1. clean Al(111), ordered monolayer of the thiol C2H6S (R-SH → RS* + ½ H2, R = ethyl), 2-molecule cell, 4.15 molecules/nm²: optB88-vdW on rev-vdW-DF2 geometries (remark: not checked against measurements; noisy by about 0.05 eV) work function of the uncoated surface 4.21 eV
2. clean Cu(100), ordered monolayer of the phosphonic acid C11H26NO3P (R-PO(OH)2 → RPO3H* + ½ H2, R = 11-aminoundecyl), 2-molecule cell, 5.26 molecules/nm²: optB88-vdW on rev-vdW-DF2 geometries (remark: not checked against measurements; noisy by about 0.05 eV) work function of the uncoated surface 4.83 eV
3. clean Ir(111), ordered monolayer of the carboxylic acid C12H24O3 (R-COOH → RCOO* + ½ H2, R = 11-hydroxyundecyl), 1-molecule cell, 5.24 molecules/nm²: BEEF-vdW on rev-vdW-DF2 geometries (remark: not checked against measurements) work function of the uncoated surface 5.72 eV
4. clean Ti(0001), ordered monolayer of the carboxylic acid C13H26O2 (R-COOH → RCOO* + ½ H2, R = dodecyl), 2-molecule cell, 5.39 molecules/nm²: optB88-vdW on rev-vdW-DF2 geometries (remark: not checked against measurements; r2SCAN+rVV10's magnetism here may be an artefact; noisy by about 0.05 eV) work function of the uncoated surface 4.58 eV